With DFT (PBEsol), we obtain for a two-dimensional crystal of ordered GaSe0.5S0.5 an electron affinity of 3.8 eV.
With DFT (PBEsol), we obtain for tin at the bismuth position (Sn(Bi)) in rhombohedral FeBiO3 (R3c, rhombohedral) (1 in 6) (remark: doubtful) a total spin moment per cell of 0.011 μ_B and a highest spin magnetic moment among all atomic sites of 3.622 μ_B.
With DFT (PBE), we obtain for the ordered Ta0.5Nb0.5 (010) surface (Cmmm, orthorhombic) (7.0 Å film) a work function of 4.7 eV.
Calculations on a sheet of BiSbTe3 (R3m) (2 layers) with PBE+D3(BJ) yield a cleaving energy of 0.5 J m⁻².
With DFT (PBE), we obtain for Ni2LaNaO4 (Amm2, orthorhombic) a net magnetization of 0.1 μB per atom.
Calculations on C (Fd-3m, cubic) with WC yield an isotropic aggregate V_P of 17.95 km/s, a polycrystalline transverse sound velocity of 12.14 km/s and a θ_D from the mean sound velocity of 2202 K. Measurements on it find a longitudinal speed of sound of 18.1 km/s (diamond, 298 K), a transverse speed of sound of 12.304 km/s (cubic, 0 K) and a Debye temperature of 1860 K (diamond, 3-layer polytype, calorimetric, fitted where Cm = half of 3R).
With DFT (PBE), we obtain for titanium at the niobium position (Ti(Nb)) in ordered Ta0.6Nb0.4C (R-3m, rhombohedral) (1 in 8) a density of states within about 0.4 eV of the Fermi energy of 0.334 states/eV per atom.
Calculations on lead at the indium position (Pb(In)) (next to 4 Sb) in In4BAs2Sb3 (Cm, monoclinic) (1 in 12) with DFT (PBEsol) yield a ΔE_sub of 0.9 eV.